{"formula": "dimerized silicon (100)-(2×1) whose dimers each carry one hydrogen atom and one NH2 group, the latter always on the same side of the row", "case": "reaction N-H* + AlCl3 → N-AlCl2* + HCl (first ligand exchange), 1.18 nm² surface cell", "xc": "HSE06-D3(BJ)//r2SCAN+rVV10", "remark": "r2SCAN+rVV10 missed its lab check on barriers; the saddle may be that of another motion", "energy barrier relative to the adsorbed reactants [eV]": 0.94, "transition-state energy relative to the separated reactants [eV]": -1.27, "activation energy of the back reaction from an intermediate [eV]": 0.37, "effective barrier with desorption included (largest climb from any state to a later one along the reaction path) [eV]": 1.32}
{"formula": "monoclinic zirconia", "case": "F_O-Mg_Zr associate, charge 0, spin 1/2, on the O site with 3 Zr at a mean 2.09 Å, about C1 symmetry, nucleus: O with 3 Zr at 2.05 to 2.21 Å, 2.66 Å from the atom with the most spin", "xc": "DFT-HSE06", "remark": "this charge is never the stable one", "¹⁷O A-tensor eigenvalue of smallest magnitude [MHz]": -2.58, "¹⁷O principal hyperfine coupling constant (middle by magnitude) [MHz]": -3.00, "largest-magnitude principal value of the ¹⁷O hyperfine tensor [MHz]": -33.5, "core-polarisation term of the isotropic ¹⁷O HFCC [MHz]": 8.57}
{"formula": "fragmentation of surface-bound Al(C2H5)3 into Al(C2H5)2 and C2H5 adsorbates on Al-terminated Al3Ti(110) after preadsorption of 7.1 × 10¹⁴ Br atoms/cm²", "case": "1.4 nm² surface supercell", "xc": "rev-vdW-DF2", "remark": "this method missed its lab check on clean surfaces' barriers; the surface itself rearranges; the layer has a lower arrangement that the search missed; the search may have missed a lower arrangement of the layer; may include a further rebuilding of the surface; only an estimate, as no saddle converged", "E_a from the adsorbed reactant [eV]": 1.37}
{"formula": "InGaZnO4 with an amorphous structure", "case": "O atom (bonded to 1 In, 1 Ga and 1 Zn; 2.45 Å from the defect) at an O vacancy holding one H (charge -1; as H on metal; the missing O was bonded to 2 In, 1 Ga and 1 Zn; nearest metals In at 1.8 Å, Zn at 1.9 Å, Ga at 2.3 Å, In at 2.6 Å and Zn at 3.0 Å)", "xc": "DFT-r2SCAN", "remark": "not checked against measurements; a learned potential made the glass; it may ionize in a larger cell; metals trap two of the electrons, and in HSE06 such forms are almost never as stable as charge +1; without the cell's charged background, about 0.2 eV higher per unit of positive charge; with the core hole its sign may differ", "O 1s binding energy shift in the initial-state approximation, relative to the O mean in the pristine film [eV]": -0.73, "initial-state contribution to the O 1s binding energy shift, referenced to the same atom with no defect present [eV]": -0.13}
{"formula": "bare Re(0001)", "case": "ordered monolayer of the phosphonic acid C4H11O3P (R-PO(OH)2 → RPO3H* + ½ H2, R = butyl), 4.36 molecules per nm², 2 per cell", "xc": "r2SCAN+rVV10 on rev-vdW-DF2 geometries", "remark": "not checked against measurements", "ΔE_rxn per molecule (vs uncoated surface + gas, negative if favourable) [eV]": -2.79, "substrate work function before coating [eV]": 5.17}
{"formula": "aluminum nitride", "case": "Mn_Al center, charge state 0, 4 unpaired spins", "xc": "HSE06 (partly with r2SCAN force constants) + T-matrix", "remark": "not checked against measurements; leaves out scattering by the defect's spin or reorientation", "lowest resonant phonon-scattering frequency, sharp or broad, from the scattering phase shifts [THz]": 5.3}
{"formula": "amorphous In-Ga-Zn oxide (In:Ga:Zn = 3:1:1)", "case": "In atom (bonded to 5 O; 3.88 Å from the defect) at an O vacancy (charge +2; the missing O was bonded to 1 In and 2 Ga; nearest metals Ga at 2.1 Å, Ga at 2.2 Å, In at 2.8 Å, In at 3.4 Å and In at 3.5 Å)", "xc": "DFT-r2SCAN", "remark": "such values missed their lab check, which had only other elements; a learned potential made the glass", "indium-115 quadrupolar coupling C_Q [MHz]": 144, "electric field gradient asymmetry parameter": 0.68}
{"formula": "HfZrO4", "sg": "Pc", "case": "W on Hf's site next to a vacancy of Zr, polar orthorhombic phase, Hf and Zr in alternate (001) planes, charge -1, spin 1/2, about C1 symmetry, nucleus: Zr with 7 O at 2.00 to 2.29 Å, 2.13 Å from the atom with the most spin", "xc": "PBEsol on HSE06 geometries", "remark": "this charge is never the stable one", "⁹¹Zr quadrupole coupling constant C_Q [MHz]": 32.7, "Voronoi spin population of the atom [electrons]": -0.011}